| formula | space group | system | theory | result |
|---|---|---|---|---|
| HfO5Ti2 | Cm, #8 | - | DFT (PBEsol) | D(E) averaged from about 0.4 eV below to about 0.4 eV above EF 0.344 states/eV per atom |
| Co8Ge5Si3 | R3 | at 3 GPa | revPBE | D(E) averaged from about 0.4 eV below to about 0.4 eV above EF 0.444 states/eV per atom |
| HfN3TiV | P-3m1, #164 | ordered, space group P-3m1, 33% unlike pairs | TPSS | D(E) averaged from about 0.4 eV below to about 0.4 eV above EF 0.512 states/eV per atom |
| C6HfNbTa3Zr | Cm, #8 | under uniaxial strain of +2.25% in the [001] direction | DFT (PBEsol) | D(E) averaged from about 0.4 eV below to about 0.4 eV above EF 0.303 states/eV per atom; strain energy Es 8.344 meV/atom; σ (uniaxial, tension positive) 10.52 GPa |